1. tetragonal TiCu2Ga (P4/mmm): r2SCAN phonon resistivity ρ_ph perpendicular to c at T = 300 K 38.95 μΩ·cm, phonon-limited electrical resistivity ρ_c at 300 K 16.38 μΩ·cm, electron-phonon mass enhancement parameter λ 0.532, 300 K electron mean free path 3.133 nm